Computed values

crystal & system & functional & remark & result \\
\hline
homogeneous gas reaction AlF$_{3}$ + SiF$_{2}$ → Al(SiF$_{3}$)F$_{2}$ (bond insertion) & - & ωB97X-D3(BJ) & - & first reactant's reacting Al–F bond length 1.64 Å; Al-F Mayer BO (reacting bond, reactant 1) 1.15; Hirshfeld charge of Al in the first reactant 0.86 e \\
amorphous SiO$_{2}$ with 4.1 OH per 100 Å² of surface & reaction OH* + BuPO3H2 → O2P(OH)Bu* + H2O (BuPO3H2 = butylphosphonic acid), 1.45 nm² surface unit cell & ωB97M-V//r2SCAN+rVV10 with a CCSD(T) cluster correction & not checked against measurements; one patch of a glass that a learned potential made; the slab has a lower form & ΔE$_{rxn}$ (separated reactants → adsorbed products) -1.30 eV; ΔE, separated reactants → separated products -0.91 eV; energy of desorption of the volatile product 0.40 eV \\